Task: estimate the optB88-vdW//rev-vdW-DF2 result for the reaction Cu(P(CH3)3)(Cp)* → Cu(P(CH3)3)* + (Cp)* on Al-terminated θ-CuAl2(001) (remark: the same calculation in rev-vdW-DF2 missed its lab check; the saddle has no imaginary mode on a rigid slab).
Answer: activation energy from the adsorbed reactant 0.03 eV and transition-state energy relative to the gas-phase reactant -1.91 eV